Simulation summary

PBEsol run on SrHOI (space group P6_3mc, No. 186), (0001) plane strained biaxially by -3% finished: ε(0) = 7.4